{"compound": "Au3 W5", "space_group": "Im-3m", "method": "EAM (force field)", "highest zone-centre vibration of the computed cell [cm⁻¹]": 190.5}
{"compound": "Ca1 O6 Sr1 Zr2", "space_group": "I-42m", "method": "MACE-MPA-0 (machine-learned potential)", "highest zone-centre vibration of the computed cell [cm⁻¹]": 771.9}
{"compound": "Al1 Ga2 In1 P4", "space_group": "Pm", "method": "DFT-r2SCAN", "highest zone-centre vibration of the computed cell [cm⁻¹]": 432.7, "energy of mixing from Ga3AlP4 and In3AlP4 in the Amm2 structure [meV/atom]": 19.61}
{"compound": "Ge3 Si1", "space_group": "P-4m2", "method": "SevenNet-l3i5 (machine-learned potential)", "highest zone-centre vibration of the computed cell [cm⁻¹]": 338.6, "energy of mixing from Si and Ge in the Fd-3m structure [meV/atom]": 2.127}
{"compound": "ScBN2", "space_group": "Pmn21", "method": "DFT-PBEsol", "highest zone-centre vibration of the computed cell [cm⁻¹]": 1059}
{"compound": "C1 O4 Si1", "space_group": "P321", "method": "SevenNet-l3i5 (machine-learned potential)", "highest zone-centre vibration of the computed cell [cm⁻¹]": 1308}
{"compound": "CaMgF4", "space_group": "P4/mmm", "method": "MACE-MPA-0 (machine-learned potential)", "highest zone-centre vibration of the computed cell [cm⁻¹]": 429.1}
{"compound": "IrRuNi2Cu4Al8", "space_group": "Immm", "method": "SevenNet-0 (machine-learned potential)", "highest zone-centre vibration of the computed cell [cm⁻¹]": 355.9, "energy of mixing from RuNiCu2Al4 and IrNiCu2Al4 in the Cmmm structure [meV/atom]": -3.572}